DFT results

Within DFT (PBEsol), O9SiSn2Zn3 (space group No. 5) is found to have a ZnSiO3–ZnSnO3 mixing energy (Amm2 endmembers as reference) of -5.039 meV per atom.